Within HSE06 on r2SCAN geometries, an In atom (neighbours O at 2.10, 2.13, 2.23 and 2.33 Å; nearest metal Ga at 2.91 Å; 1.97 Å from the defect) with the most spin in its sphere at an O vacancy (charge +1; the missing O was bonded to 2 In and 1 Ga; nearest metals Ga at 1.9 Å, In at 2.0 Å, In at 2.5 Å, Ga at 3.3 Å and In at 3.7 Å) in low-density amorphous InGaZnO$_{4}$ (4.75 g/cm³) (remark: a learned potential made the glass; this form is never the stable one in HSE06) is found to have a s-like net spin within the atom's PAW radius of 0.094 electrons, a n$_{p}$↑ − n$_{p}$↓ within the atomic PAW sphere of 0.059 electrons and an on-site d spin population (PAW sphere) of 0.013 electrons.